At the DFT-PBEsol level, Cd4MgZnN4 (No. 129) (2/2 superlattice) shows a DOS within ~0.4 eV of EF of 0.179 states/eV per atom. At the PET-OMat-S (machine-learned potential) level, MnFeCo2Pt2Ni2 (No. 47) (1/1 superlattice) shows a mean atomic volume of 12 Å³ per atom. At the DFT-PBEsol level, InGaAsP (No. 25) (3/3 superlattice) shows a mean atomic volume of 24 Å³ per atom. According to DFT-r2SCAN, Cs2Sn2IBr4Cl (No. 123) (2/2 superlattice) has a harmonic mean of the directional hole effective masses of 0.079 m₀.